First-principles data

a (111) superlattice of perovskite CaTiO3 and CaZrO3, 2 and 2 cation planes in turn, stress-free, space group Pc, pseudocubic axes a ≤ b ≤ c / DFT-LDA (remark: not checked against measurements) / lattice parameter a: 3.852 Å / length of lattice vector b: 3.870 Å / length of lattice vector c: 3.870 Å / unit-cell volume per formula unit (V/Z): 57.64 Å3 / average cation–anion–cation bond angle between linked octahedra: 148.2 ° / maximum angular distortion of the unit cell from 90°: 1.8 °
Zn-substituted BeO in the zinc blende structure, with a Zn cation site fraction of 50%, stress-free, one quasi-random Be24Zn24O48 cell / r2SCAN+rVV10 (remark: not checked against measurements) / lattice parameter a: 4.163 Å
Zn/Ti co-substituted Al0.67Sc0.33N in the layered hexagonal phase, kept flat, with cation-site fractions of 2.08% and 2.08%, respectively, stress-free, one quasi-random Al30Sc16TiZnN48 cell / GGA-PBEsol (remark: not checked against measurements) / lattice parameter a: 3.439 Å / unit-cell dimension along the c axis: 4.280 Å
rutile TiO2 with 1 La for Ti and 1 P for Ti in 16 formula units, lowest arrangement found, stress-free, space group P1, the ideal rutile cell's axes a ≤ b / DFT-LDA (remark: not checked against measurements; the rutile cell is partly reconstructed; the rutile cell can't hold a distortion that may lower it) / lattice parameter a: 4.577 Å / length of lattice vector b: 4.640 Å / length of lattice vector c: 2.976 Å / unit-cell volume per formula unit (V/Z): 31.59 Å3 / maximum angular distortion of the unit cell from 90°: 1.0 °
zinc-blende-type AlN alloyed with Sr and Ge at cation fractions of 4.17% and 4.17%, respectively, stress-free, one quasi-random Al44Sr2Ge2N48 cell / r²SCAN (remark: not checked against measurements) / lattice parameter a: 4.420 Å
8-formula-unit BaTiO3 perovskite supercell with 1 Sr substituted for Ba and 1 Zr for Ti, one quasi-random cell, stress-free, space group R3m, pseudocubic axes a ≤ b ≤ c / GGA-PBEsol (remark: not checked against measurements) / lattice parameter a: 4.008 Å / length of lattice vector b: 4.008 Å / length of lattice vector c: 4.008 Å / unit-cell volume per formula unit (V/Z): 64.38 Å3 / average cation–anion–cation bond angle between linked octahedra: 172.7 ° / maximum angular distortion of the unit cell from 90°: 0.2 °
anatase-structured TiO2–HfO2 ordered as a (001) superlattice, 2 and 1 cation planes in turn, stress-free, space group C2/c, the ideal anatase cell's axes a ≤ b / r2SCAN+rVV10 (remark: not checked against measurements) / lattice parameter a: 3.863 Å / length of lattice vector b: 3.863 Å / length of lattice vector c: 9.821 Å / unit-cell volume per formula unit (V/Z): 36.64 Å3 / maximum angular distortion of the unit cell from 90°: 0.2 °
wurtzite ZnO with Sn on 2.08% of the cation sites and compensating vacancies on 2.08% of the cation sites, stress-free, one quasi-random Zn46SnO48 cell / HSE (remark: not checked against measurements) / lattice parameter a: 3.263 Å / unit-cell dimension along the c axis: 5.212 Å
layered hexagonal (held flat) ZnS with Mg on 33.3% of the cation sites, stress-free, one quasi-random Zn32Mg16S48 cell / r²SCAN (remark: not checked against measurements) / lattice parameter a: 4.061 Å / unit-cell dimension along the c axis: 5.650 Å
HfO2 (polar orthorhombic, No. 29) doped with Mg and W on 6.25% and 6.25% of the cation sites respectively, stress-free, one quasi-random Hf28Mg2W2O64 cell / r²SCAN (remark: not checked against measurements) / lattice parameter a: 5.243 Å / unit-cell dimension along the b axis: 5.009 Å / unit-cell dimension along the c axis: 5.048 Å
180° domain wall parallel to (10-10) in Al0.741Zn0.130Ti0.130N (wurtzite, P6_3mc), the zigzag inversion boundary IDB*, one random arrangement of 216 sites / r2SCAN+rVV10 / a (single domain): 3.153 Å / lattice parameter c of a single domain: 5.001 Å
rs-AlN with 8.33 cation% Ca and 8.33 cation% Sn, stress-free, one quasi-random Al40Ca4Sn4N48 cell / GGA-PBEsol (remark: not checked against measurements) / lattice parameter a: 4.177 Å
perovskite SrZrO3 with 2 K for Sr and 1 O vacancy per 8 formula units, lowest arrangement found, stress-free, space group Pm, pseudocubic axes a ≤ b ≤ c / GGA-PBEsol (remark: not checked against measurements) / lattice parameter a: 4.101 Å / length of lattice vector b: 4.103 Å / length of lattice vector c: 4.106 Å / unit-cell volume per formula unit (V/Z): 69.08 Å3 / average cation–anion–cation bond angle between linked octahedra: 159.9 ° / maximum angular distortion of the unit cell from 90°: 0.1 °
rs-ZnO with 8.33 cation% Li and 8.33 cation% Sc, stress-free, one quasi-random Zn40Li4Sc4O48 cell / r²SCAN (remark: not checked against measurements) / lattice parameter a: 4.274 Å
Zn-substituted BeO in the zinc blende structure, with a Zn cation site fraction of 8.33%, stress-free, one quasi-random Be44Zn4O48 cell / DFT-LDA (remark: not checked against measurements) / lattice parameter a: 3.823 Å
Li/Nb co-substituted GaN in the layered hexagonal phase, kept flat, with cation-site fractions of 16.7% and 16.7%, respectively, stress-free, one quasi-random Ga32Li8Nb8N48 cell / r²SCAN (remark: not checked against measurements) / lattice parameter a: 3.379 Å / unit-cell dimension along the c axis: 4.623 Å
rutile TiO2 with 2 Al for Ti and 1 O vacancy in 8 formula units, lowest arrangement found, (101) film strained 50% of the way to the lattice of IrO2, space group P1, the ideal rutile cell's axes / r2SCAN+rVV10 (remark: not checked against measurements; the film keeps a shear from its dopants' order) / lattice parameter a: 4.561 Å / length of lattice vector b: 4.504 Å / length of lattice vector c: 2.956 Å
(Mg, Mo)-codoped w-GaN with Mg on 37.5% and Mo on 12.5% of cation sites, stress-free, one quasi-random Ga24Mg18Mo6N48 cell / GGA-PBEsol (remark: not checked against measurements) / lattice parameter a: 3.298 Å / unit-cell dimension along the c axis: 5.204 Å
KTaO3 perovskite, (110) film at 0% biaxial strain, space group Pm-3m, pseudocubic axes a ≤ b / GGA-PBEsol (remark: not checked against measurements) / lattice parameter a: 3.987 Å / length of lattice vector b: 3.987 Å / length of lattice vector c: 3.987 Å / unit-cell volume per formula unit (V/Z): 63.36 Å3 / average cation–anion–cation bond angle between linked octahedra: 180.0 °
polar o-HfO2 with 12.5% of the cations replaced by Sc and 3.12% of the O sites left vacant as compensation, (001) film at 0% biaxial strain, one quasi-random Hf28Sc4O62 cell / r2SCAN+rVV10 (remark: not checked against measurements) / lattice parameter a: 5.204 Å / unit-cell dimension along the b axis: 5.030 Å / unit-cell dimension along the c axis: 5.055 Å
perovskite BaTiO3 with 2 substitutional Er_Ti and 1 V_O in 8 formula units, lowest arrangement found, stress-free, space group P1, pseudocubic axes a ≤ b ≤ c / DFT-LDA (remark: not checked against measurements) / lattice parameter a: 4.028 Å / length of lattice vector b: 4.032 Å / length of lattice vector c: 4.067 Å / unit-cell volume per formula unit (V/Z): 66.04 Å3 / average cation–anion–cation bond angle between linked octahedra: 170.5 ° / maximum angular distortion of the unit cell from 90°: 0.2 °
Hf0.5Zr0.5O2 (polar orthorhombic, No. 29) doped with Si and Ce on 3.12% and 3.12% of the cation sites respectively, stress-free, one quasi-random Hf15Zr15SiCeO64 cell / GGA-PBEsol (remark: not checked against measurements) / lattice parameter a: 5.243 Å / unit-cell dimension along the b axis: 5.031 Å / unit-cell dimension along the c axis: 5.067 Å
zinc-blende-type GaN alloyed with Ca and Sn at cation fractions of 4.17% and 4.17%, respectively, stress-free, one quasi-random Ga44Ca2Sn2N48 cell / r2SCAN+rVV10 (remark: not checked against measurements) / lattice parameter a: 4.538 Å
Zn/Si co-substituted AlN in the layered hexagonal phase, kept flat, with cation-site fractions of 16.7% and 16.7%, respectively, clamped to the wurtzite phase's (0001) plane at -3% biaxial strain, one quasi-random Al32Zn8Si8N48 cell / r²SCAN (remark: not checked against measurements) / lattice parameter a: 3.009 Å / unit-cell dimension along the c axis: 5.220 Å